Computed values

[EAM (force field)] TiMoCoPt (F-43m, No. 216) (remark: not the ground state): isotropic shear modulus μ (Hill approximation) = 40.62 GPa, Young's modulus (Voigt–Reuss–Hill average) = 112.7 GPa, elastic stiffness coefficient c11 = 187.4 GPa, elastic stiffness coefficient c12 = 156.9 GPa, elastic stiffness coefficient c44 = 76.46 GPa, Poisson's ratio (Hill) = 0.388
[MACE-MPA-0 (machine-learned potential)] GaAlNSb (Pmm2) (remark: doubtful: it relaxed to a cell whose proportions differ from the given one's by over 8%): isotropic shear modulus μ (Hill approximation) = 23.51 GPa, Young's modulus (Voigt–Reuss–Hill average) = 64.19 GPa
[PBE] CaPbSn2O6 (P4/mmm): isotropic shear modulus μ (Hill approximation) = 80.38 GPa, Young's modulus (Voigt–Reuss–Hill average) = 204.0 GPa, elastic stiffness coefficient c11 = 275.6 GPa, elastic stiffness coefficient c12 = 83.93 GPa, elastic stiffness coefficient c13 = 82.47 GPa
[PET-OMat-S (machine-learned potential)] HfWSi (P3m1, No. 156): isotropic shear modulus μ (Hill approximation) = 49.64 GPa, Young's modulus (Voigt–Reuss–Hill average) = 134.2 GPa, elastic stiffness coefficient c11 = 211.2 GPa, elastic stiffness coefficient c12 = 98.76 GPa, elastic stiffness coefficient c13 = 123.0 GPa, elastic stiffness coefficient c33 = 269.3 GPa